Calculated properties

gas-phase dissociation Ga(OiPr)2 → Ga(OiPr) + OiPr
functional: r²SCAN-D4//ωB97X-D3(BJ)
remark: not checked against measurements
bond dissociation energy at 0 K: 1.68 eV

gas-phase dissociation GaH3(OMe2) → GaH2(OMe2) + H
functional: ωB97M-V//ωB97X-D3(BJ)
remark: not checked against measurements
bond dissociation energy at 0 K: 3.52 eV

the gas-phase dissociation InH(OtBu) → InH + OtBu
functional: r²SCAN-D4//ωB97X-D3(BJ)
remark: not checked against measurements
bond dissociation energy at 0 K: 2.01 eV

the gas-phase dissociation BOCl2 → BCl2 + O
functional: CCSD(T)//ωB97X-D3(BJ)
remark: not checked against measurements
bond dissociation energy at 0 K: 5.74 eV